First-principles data

With PBEsol, we obtain for a neutral Rh antisite on the Ge site (Rh_Ge) (site 1 of 3) in tetragonal MgLa2Rh3Ge4 (P-4m2, tetragonal) (30-atom simulation cell, with respect to the elemental phases) a formation energy E_f of 1.50 eV.
With HSE06, we obtain for a neutral Sn vacancy (next to 2 Se and 1 Te) in Sn3Ge5Se5Te3 (Pm) (32-atom cell, from the pure elements) (remark: doubtful: it includes the strain energy of another functional's geometry) a formation energy E_f of 1.79 eV.
With r²SCAN+SOC, we obtain for neutral interstitial As (As_i) in monoclinic ordered MoAs0.75P0.25 (Pm, monoclinic) (32-atom simulation cell, with respect to the elemental phases) (remark: doubtful: it includes the strain energy of another functional's geometry) a formation energy E_f of 4.07 eV.
With PET-OMat-S (machine-learned potential), we obtain for a neutral Te-on-Y antisite (next to 3 In, 2 Te and 10 Y) in Y10In3Te3 (P-62m) (32-atom cell, from the pure elements) a formation energy E_f of 0.36 eV.
Calculations on neutral H at an interstitial site (H_i) in orthorhombic RbO4Br (Pnma, orthorhombic) (48-atom simulation cell, with respect to the elemental phases) with r²SCAN yield a formation energy E_f of -0.48 eV.
With r²SCAN, we obtain for a neutral Ga antisite on the Co site (Ga_Co) in trigonal Sc3RuCo2Ga3 (P31m, trigonal) (27-atom simulation cell, with respect to the elemental phases) a formation energy E_f of -0.95 eV.
With r²SCAN+SOC, we obtain for a neutral Zr-on-Te antisite (site 2 of 2) in Zr2Te (C2/m) (36-atom cell, Zr-rich) (remark: doubtful: it includes the strain energy of another functional's geometry) a formation energy E_f of 1.69 eV.
With r²SCAN, we obtain for a neutral V vacancy (site 1 of 2) in TiV2MoN4 (P3m1) (32-atom cell, from the pure elements) a formation energy E_f of 4.20 eV.
With HSE06, we obtain for a neutral Ti vacancy defect (v_Ti) (next to 1 Al, 8 Ru and 5 Ti) in tetragonal Ti2Ru3Ni2Al3 (P4mm, tetragonal) (40-atom simulation cell, with respect to the elemental phases) (remark: doubtful: it includes the strain energy of another functional's geometry) a formation energy E_f of 5.17 eV.
With PBEsol, we obtain for a neutral Ge vacancy defect (v_Ge) (site 1 of 2) in tetragonal ZrGe5N8 (I-4, tetragonal) (28-atom simulation cell, with respect to the elemental phases) a formation energy E_f of 7.91 eV.
With r²SCAN+SOC, we obtain for a neutral Pd vacancy defect (v_Pd) in orthorhombic Pt2Pd4B (Fddd, orthorhombic) (28-atom simulation cell, with respect to the elemental phases) (remark: doubtful: it includes the strain energy of another functional's geometry) a formation energy E_f of 1.26 eV.
Calculations on a neutral La vacancy defect (v_La) (next to 6 Ni and 12 Pt) in trigonal LaPt4Ni (P-31m, trigonal) (36-atom simulation cell, with respect to the elemental phases) with r²SCAN yield a formation energy E_f of 6.04 eV.
With r²SCAN, we obtain for neutral H at an interstitial site (H_i) in rhombohedral Zr6CI12 (R-3, rhombohedral) (38-atom simulation cell, with respect to the elemental phases) a formation energy E_f of 0.26 eV.
With PET-MAD-S 1.6 (machine-learned potential), we obtain for a neutral Tl vacancy in TlPdF3 (Pm-3m) (40-atom cell, from the pure elements) a formation energy E_f of 2.02 eV.
Calculations on a neutral Ga antisite on the Al site (Ga_Al) in orthorhombic InGa5Al2N8 (C222, orthorhombic) (32-atom simulation cell, with respect to the elemental phases) with SevenNet-l3i5 (machine-learned potential) yield a formation energy E_f of 1.88 eV.
With r²SCAN+D3(BJ)-ATM, we obtain for a neutral Ru antisite on the Al site (Ru_Al) in orthorhombic ZrRuAl (Cmcm, orthorhombic) (36-atom simulation cell, with respect to the elemental phases) a formation energy E_f of 1.76 eV.